DFT results

Compound  Space group  Case  Method  Remark  Result
an O vacancy near the interface of SiO2 on 4H-SiC(11-20)  -  4.0 Å into the amorphous SiO2 from interface 2, at a site bonded to 2 Si  HSE06  one site in one model  net spin moment (charge state +1) 1 μB; shortest distance across the vacancy, Si-Si (charge state +1) 4.11 Å; largest Hirshfeld spin of one atom, on Si (charge state +1) 0.67 μB
the aqueous equilibrium [Sb(C2H4NO2)(OH)2(H2O)] ⇌ [Sb(C2H4NO2)(OH)3]⁻ + H⁺  -  ligand, in any protonation state: glycinate  ωB97M-V/SMD//B3LYP-D4 with 12 explicit outer waters plus a DLPNO-CCSD(T) correction found without them  the same calculation in ωB97M-V/SMD missed its lab check; the method's mean absolute error on like measurements is 1.9 log units; a species may have a lower form  pKa at 25 °C 7.4
hydrogen interstitial close to the amorphous HfO2/amorphous In3GaZn2O8 interface  -  within amorphous In3GaZn2O8, 3.0 Å off interface 1, attached to 1 O in charge state q = +1, to 1 Hf and 1 Zn in charge state q = -1  TASK  one site in one model; its depth differs with its charge; the same calculation in HSE06 missed its lab check  effective correlation energy U (charge 0) -4.43 eV
bixbyite (Ia-3) Y2O3 with a hydroxylated (111) face carrying bridging OH at an areal density of 3.1 nm⁻²  -  C atom (in C2H5S; bonded to 2 H, C and S) of the adsorbed product of the step OH* + EtSH → SEt* + H2O, 0.52 nm⁻² coverage  HSE06 ΔSCF on r2SCAN+rVV10 geometries  its lab check passed, but had no case like this; the product may have lower forms  core-level C 1s binding energy (from the vacuum level of the adsorbate-free surface, calibrated to one measured line) 289.70 eV
splitting of CHOH* into CH* + OH* on the mixed silicon/titanium-terminated Ti5Si3(0001) surface  -  -  rev-vdW-DF2  the program warned about an electronic state  C-O distance in the transition state (breaking bond) 1.79 Å; magnitude of the transition state's imaginary frequency (rigid slab) 402 cm-1; net Bader charge on the adsorbate in the transition state -1.21 e; zero-point correction to the forward barrier -0.06 eV
loss of one H atom from adsorbed SiH(CH3)3 to the Mo(110) surface, leaving Si(CH3)3* and H*  -  -  RPBE//rev-vdW-DF2  the path may rise further; it probably has a faster way to split; only an estimate, as no saddle converged  energy of the transition state relative to the gas-phase reactant 0.76 eV
cyclo-CCHCH2CHCHCHCHCH adsorbed on Cu(111)  -  -  rev-vdW-DF2  this method missed its lab check  formation energy (against CH4(g) and H2(g)) 9.71 eV
gas-phase reaction Si(OCH3)3(CH2CH2CH3) + Si(OH)(OSiH3)3 → Si(OCH3)2(CH2CH2CH3)(OSi(OSiH3)3) + CH3OH  -  second reactant: a molecular model of a lone silanol; surface modeled: silica  PW6B95-D3(BJ)//ωB97X-D3(BJ)  not checked against measurements  activation enthalpy at 298 K (from separated reactants, singlet path) 45.7 kJ/mol
boron arsenide  #216  30° Shockley partial dislocation, Burgers vector 1/6⟨112⟩, line along ⟨110⟩, glide plane (111), core structure: glide set, with its core atoms paired along the line, dipole array with cores 16 Å apart  r²SCAN  not checked against measurements  core energy (core radius b, mean of the As and B cores) 0.200 eV/Å; line energy (core, elastic and stacking fault parts, mean of the As and B cores) 0.681 eV/Å; prelogarithmic elastic factor 0.262 eV/Å; excess volume per unit length (mean of the As and B cores) 1.6 Å³/Å
amorphous H12Si108 (a-Si:H, 10 at.% H)  -  one N2 molecule, at the bottleneck of a single glass model, 11-ring of Si atoms, centered 1.91 Å from the nearest atom of the undeformed glass, closest gas–glass pair N–H at 2.22 Å  r2SCAN on r2SCAN+rVV10 geometries  not checked against measurements; a learned potential made the glass; bonds of the glass change; for the intact gas, which may also react with the glass; the gas is partly an ion, which semilocal DFT favours  barrier to permeation (highest point of the easiest path through the glass, relative to the free gas) 4.04 eV; barrier to diffusion (highest point of the easiest path through the glass, relative to the lowest site) 4.05 eV
gas-phase reaction ZnCl(Me-amd) → ZnCl + Me-amd  -  Me-amd: N,N'-dimethylacetamidinato  a collision-limit estimate on CCSD(T)//PBE0-D3(BJ)  not checked against measurements; the program warned about an electronic state  log10 of an upper bound on the high-pressure rate constant in s⁻¹ (200 °C) -26.1; log10 of an upper bound on the high-pressure rate constant in s⁻¹ (300 °C) -18.3; log10 of an upper bound on the high-pressure rate constant in s⁻¹ (400 °C) -12.8
otherwise H-covered GaN(0001)  -  reaction SiH2(g) + NH2* → NH(SiH3)* (insertion in a surface bond) at a surface Ga atom, H on three top atoms in four, a neighbouring Ga bears H, 1.05 nm² cell  transition-state theory on HSE06-D3(BJ)//r2SCAN+rVV10  not checked against measurements; a higher saddle may lie on the way; the surface rearranged as it relaxed  log10 of the rate constant of crossing the barrier in s⁻¹ (from the adsorbed state, 700 °C) -2.9; log10 of the rate constant of crossing the barrier in s⁻¹ (from the adsorbed state, 900 °C) 0.0; log10 of the rate constant of crossing the barrier in s⁻¹ (from the adsorbed state, 1100 °C) 2.1
amorphous Al2O3 with 7.2 OH per nm²  -  reaction SiH3Me → SiH2Me* + H* (SiH3Me = methylsilane), 1.11 nm² cell, gas at 10 Pa  transition-state theory on rev-vdW-DF2//r2SCAN+rVV10  this method missed its lab check on sticking probabilities; includes a surface proton's move; one patch of a glass that a learned potential made; the product can fall back, so it assumes a further step that takes 1 s; the slab has a lower form; with estimated vibrations  log10 of the net rate per site in s⁻¹, ignoring competing reactions (150 °C) -18.7; log10 of the net rate per site in s⁻¹, ignoring competing reactions (250 °C) -17.9; log10 of the net rate per site in s⁻¹, ignoring competing reactions (350 °C) -17.3; log10 of the net rate per site in s⁻¹, ignoring competing reactions (450 °C) -16.9
dissociative electron capture by gaseous CCl3Br to give CCl2Br⁻ and atomic chlorine  -  -  B2GP-PLYP-D3(BJ)//ωB97X-D3(BJ)  not checked against measurements  thermochemical threshold energy at 0 K 0.77 eV
bixbyite indium(III) oxide  -  O-site N (NO), uncharged, spin moment 1 μB per defect, 1e20 defects per cm³  HSE06 (partly with r2SCAN force constants) + T-matrix and Boltzmann transport  the same calculation in r2SCAN missed its lab check; leaves out scattering by the defect's spin or reorientation  lattice thermal conductivity at 300 K (with only the defect's mass change) 12.8 W/(m K); lattice thermal conductivity at 300 K (with only the defect's force-constant change) 12.1 W/(m K)
amorphous In-Ga-Zn oxide (In:Ga:Zn = 2:2:1)  -  O atom (bonded to 2 In and 2 Zn; to 3 In and 1 Zn without the defect; 2.51 Å from the defect) at interstitial H (charge -1; as H on metal; nearest metals Zn at 1.9 Å, In at 1.9 Å, In at 2.1 Å, In at 3.2 Å and In at 3.3 Å)  HSE06 on r2SCAN geometries  such values missed their lab check; a learned potential made the glass; usually not the lowest form at this charge  quadrupole coupling C_Q of ¹⁷O 3.69 MHz
F_O in amorphous In-Ga-Zn-O (In:Ga:Zn = 2:1:2)  -  O site, pre-defect bonds 1.78/1.91 Å to Ga and 2.15 Å to In, EF = EC, vs. ½F2 and ½O2  HISS  a learned potential made the glass; not checked against measurements; one site in one model  formation energy (charge +1) -0.86 eV; formation energy (charge -1) 1.02 eV
ligand loss from Ti(CH3CH(CH3)O)4* to give Ti(CH3CH(CH3)O)3* and CH3CH(CH3)O* on aluminum-terminated Al3Ti(110)  -  -  r2SCAN+rVV10//rev-vdW-DF2  the same calculation in rev-vdW-DF2 missed its lab check  activation barrier from the adsorbed reactant 0.86 eV; energy of the transition state relative to the gas-phase reactant -2.62 eV
α-quartz silicon dioxide  #154  complex formed by Si-site As and O-site F (AsSi–FO), charge +1, spin 1/2, about C1 symmetry, nucleus: O with 1 Si at 1.67 Å and 1 As at 1.71 Å, 1.71 Å from the atom with the most spin  r2SCAN on HSE06 geometries  this charge is never the stable one; in a test radical the isotropic part was over 25% off the all-electron value  isotropic ¹⁷O hyperfine coupling a -36.6 MHz; axial ¹⁷O hyperfine coupling b (A∥ = a + 2b) -29.4 MHz
adsorbate-free Ru(0001)  -  intact adsorbed HfCl4, 0.99 nm⁻² coverage  r2SCAN on r2SCAN+rVV10 geometries  -  work function with the adsorbate 5.27 eV
NbRh  #123  crystal structure from r2SCAN  HSE06 + Boltzmann transport with a constant mean free path  the same calculation in r2SCAN missed its lab check; the lattice has imaginary phonons at 295 K in one or more functionals  ordinary weak-field Hall coefficient at 295 K (negative if electron-like) (field along a) 0.873 ×10⁻¹⁰ m³/C; ordinary weak-field Hall coefficient at 295 K (negative if electron-like) (field along c) 0.522 ×10⁻¹⁰ m³/C; ordinary weak-field Hall coefficient at 295 K (negative if electron-like) (averaged over directions) 0.756 ×10⁻¹⁰ m³/C
Si(100)-(2×1) slab with one OH at the same end of every dimer in a row and one H at the opposite end  -  C atom (in CO; bonded to O, and to 2 Si of the surface) of reacted CO (inserted into a surface Si-Si bond), 0.85 nm⁻² coverage  r2SCAN ΔSCF on r2SCAN+rVV10 geometries  not checked against measurements; other products may be lower; less sure, as electrons probably drifted into a level that the hole pulls down  core-level C 1s binding-energy shift (relative to C bonded to O in gaseous CO) -6.57 eV; final-state (screening) part of the C 1s shift (relative to C bonded to O in gaseous CO) -5.72 eV
β-Si3N4(0001) with 6.0 OH and 6.0 NH per nm²  -  reaction O-H* + Ru(tmm)(CO)3 → O-Ru(CO)3(tmm·H)* (Ru(tmm)(CO)3 = tricarbonyl(trimethylenemethane)ruthenium), 1.50 nm² cell, gas at 10 Pa  transition-state theory on r2SCAN+rVV10  this method missed its lab check on sticking probabilities; a lower path may exist; the product can fall back, so it assumes a further step that takes 1 s; the slab has a lower form  log10 of the net rate per site in s⁻¹, ignoring competing reactions (150 °C) -10.5; log10 of the net rate per site in s⁻¹, ignoring competing reactions (250 °C) -9.5; log10 of the net rate per site in s⁻¹, ignoring competing reactions (350 °C) -10.2; log10 of the net rate per site in s⁻¹, ignoring competing reactions (450 °C) -10.7
Nb3Te4  P63/m  r2SCAN structure  r2SCAN + Boltzmann transport with a constant relaxation time  this method missed its lab check on Hall coefficients for a constant mean free path; without dispersion, so weakly bound layers or chains may lie too far apart; a component's sign depends on the scattering that is assumed; so anisotropic that a polycrystal's value can lie far from the mean; numerically unsure, as it hardly conducts in one direction  ordinary weak-field Hall coefficient at 295 K (negative if electron-like) (field along a) -7.97 ×10⁻¹⁰ m³/C; ordinary weak-field Hall coefficient at 295 K (negative if electron-like) (field along c) 107 ×10⁻¹⁰ m³/C; ordinary weak-field Hall coefficient at 295 K (negative if electron-like) (averaged over directions) 30.3 ×10⁻¹⁰ m³/C
the reaction Ta(cyclo[CCHCHCHCH])* → Ta* + cyclo[CCHCHCHCH]* on Al-terminated Al3Ta(110)  -  -  r2SCAN+rVV10//rev-vdW-DF2  this method puts whole depositions too far uphill  reaction energy (each species adsorbed separately) 2.48 eV
gas-phase dissociative electron attachment e⁻ + Ir(acac)(C4H6) → Ir(C4H6)⁻ + acac  -  acac: acetylacetonato, ligand: butadiene  PBE0-D3(BJ)//ωB97X-D3(BJ)  not checked against measurements  thermochemical threshold energy at 0 K 4.06 eV
a shorted capacitor of polar (Pca21) Hf0.5Zr0.5O2 (001) between Mo(110) electrodes  -  8 cation planes thick, ordered alloy, bcc Mo strained to fit the film, abrupt single-domain model, polarization counted from cubic fluorite, with Ti in place of all the outermost cations at its top interface, polarized away from the top interface  PBEsol on r2SCAN+rVV10 geometries  not checked against measurements  out-of-plane electric field in the film (negative if it opposes the polarization) 1.1 MV/cm
hafnium orthosilicate  #141  complex formed by a Hf-site vacancy and H at an interstitial site (V_{Hf}–H_{i}), charge -1, C1 symmetry, local vibrational mode: the 3rd highest of 3 found about its light atoms, in a phonon gap  RPBE at r2SCAN's lattice  its lab check passed, but had no case like this; further local modes may be missing; may lie within the host's longitudinal optical band  harmonic wavenumber 699 cm-1
Er-doped monoclinic ZrO2 (P21/c) with Er on 6.25% of cation sites and charge-compensating vacancies on 1.56% of O sites  -  on a (001) polar-phase template at 0% epitaxial strain, in its own energetically favored orientation, one Zr30Er2O63 quasirandom configuration  HSE06 on r2SCAN+rVV10 geometries  not checked against measurements; 4f levels left out  calculated band gap (counting any defect levels) 5.2 eV
reaction Ti(N(CH3)2)3(NH2)(Cp)* → Ti(N(CH3)2)3(Cp)* + NH2* on N/Ti-terminated TiN(100)  -  -  rev-vdW-DF2  this method puts whole depositions too far uphill  reaction energy (each species adsorbed separately) 0.38 eV
InGaZnO4 (amorphous)  -  O atom (neighbours Ga at 1.86 Å (which has 4 O), Ga at 1.88 Å (4 O), Zn at 1.98 Å (4 O); 2.56 Å from the defect) at interstitial H (charge -1; as H on metal; nearest metals Ga at 1.6 Å, Ga at 2.1 Å, Zn at 3.3 Å, In at 3.3 Å and Ga at 3.3 Å)  r²SCAN  such values missed their lab check; a learned potential made the glass; usually not the lowest form at this charge; the sign means little, as η is near 1  quadrupole coupling C_Q of ¹⁷O 5.22 MHz; field-gradient asymmetry η 0.86
non-crystalline In–Ga–Zn oxide with [In]:[Ga]:[Zn] = 4:2:3  -  O atom (bonded to 2 In and 2 Zn; 2.87 Å from the defect) at an O vacancy (charge +2; the missing O was bonded to 2 In and 2 Zn; nearest metals Zn at 2.3 Å, In at 2.5 Å, Zn at 2.6 Å, In at 3.1 Å and In at 3.3 Å)  HSE06 on r2SCAN geometries  such values missed their lab check; a learned potential made the glass  quadrupole coupling C_Q of ¹⁷O 4.20 MHz